Calculated properties

Crystal & Case & Theory & Remark & E$_B$, positive when bound, relative to interstitial H 5.8 Å deep in amorphous InGaZnO$_4$, E$_F$ = E$_{VBM}$ of amorphous InGaZnO$_4$ [eV] & Binding energy relative to interstitial H 5.8 Å into amorphous InGaZnO$_4$, bound positive, midgap Fermi level of amorphous InGaZnO$_4$ [eV] & H binding energy relative to interstitial H 5.8 Å into a-InGaZnO$_4$, positive if bound, E$_F$ at the CBM of a-InGaZnO$_4$ [eV] \\
\hline
tungsten substituting for gallium together with added hydrogen near the amorphous HfO$_2$/amorphous InGaZnO$_4$ interface & at a depth of 6.1 Å in amorphous InGaZnO$_4$ from interface 1 & r²SCAN & one site in one model; includes a wider rearrangement of the stack; an unsure charge correction; not checked against measurements & -0.24 & -0.24 & -0.24 \\